orthorhombic Rb$_2$Cu$_2$STe (space group No. 38), -3% axial strain in the [010] direction by DD-RSH-CAM -> computed E$_g$ 3.36 eV